First-principles data

At the r2SCAN meta-GGA level, Fe<sub>4</sub>Sr<sub>2</sub>GeP<sub>3</sub> (Amm2, no. 38) shows a logarithmic derivative of the magnetic moment with respect to volume of 0.95 and an inverse volume compressibility of 60.7 GPa.